Calculated properties

r2SCAN + spin-orbit coupling run on BeK₄P₂ (space group R3̄m, No. 166), hole-type charge carriers finished: 600 K Seebeck coefficient when doped to 1e+18 carriers per cubic centimeter = 814 uV/K, 600 K Seebeck coefficient when doped to 1e+19 carriers per cubic centimeter = 615 uV/K, 600 K Seebeck coefficient when doped to 1e+20 carriers per cubic centimeter = 417 uV/K, 600 K Seebeck coefficient when doped to 1e+21 carriers per cubic centimeter = 216 uV/K
r2SCAN + spin-orbit coupling run on In₃Ru (space group P4₂/mnm, No. 136), hole-type charge carriers (remark: The undoped crystal's own electrons and holes change the coefficient by 10 μV/K or more up to 10¹⁹ per cm³ at 600 K and up to 10²⁰ at 900 K, and the second set's often at heavier doping and lower temperature too. Those values hang on the gap, and on giving electrons and holes the same relaxation time. HSE06 gives these bands a gap of 0.56 eV) finished: 600 K Seebeck coefficient when doped to 1e+18 carriers per cubic centimeter = 262 uV/K, 600 K Seebeck coefficient when doped to 1e+19 carriers per cubic centimeter = 354 uV/K, 600 K Seebeck coefficient when doped to 1e+20 carriers per cubic centimeter = 230 uV/K, 600 K Seebeck coefficient when doped to 1e+21 carriers per cubic centimeter = 99 uV/K
HSE06 + spin-orbit coupling run on layered alpha-lithium aluminate, CB electrons finished: 600 K Seebeck coefficient when doped to 1e+18 carriers per cubic centimeter = -501 uV/K, 600 K Seebeck coefficient when doped to 1e+19 carriers per cubic centimeter = -305 uV/K, 600 K Seebeck coefficient when doped to 1e+20 carriers per cubic centimeter = -129 uV/K
r2SCAN + spin-orbit coupling run on calcium hexafluoroplatinate (CaPtF₆) (space group R3̄, No. 148), CB electrons (remark: The electrons are so heavy that they may hop rather than move in bands, which the calculation assumes) finished: 600 K Seebeck coefficient when doped to 1e+18 carriers per cubic centimeter = -864 uV/K, 600 K Seebeck coefficient when doped to 1e+19 carriers per cubic centimeter = -665 uV/K, 600 K Seebeck coefficient when doped to 1e+20 carriers per cubic centimeter = -467 uV/K, 600 K Seebeck coefficient when doped to 1e+21 carriers per cubic centimeter = -268 uV/K